{"formula": "gas-phase protolysis NiCp2 + HBr → NiCpBr + CpH", "xc": "ωB97X-D3(BJ)", "length of the new nickel–bromine bond in the first reaction product [Å]": 2.23, "Mayer bond order of the new Ni-Br bond in the first product": 1.03, "Hirshfeld charge of Ni in the first product [e]": 0.23, "new H–C bond length in the second product [Å]": 1.11, "Mayer's bond order for the new hydrogen-carbon bond in the second-listed product": 0.92}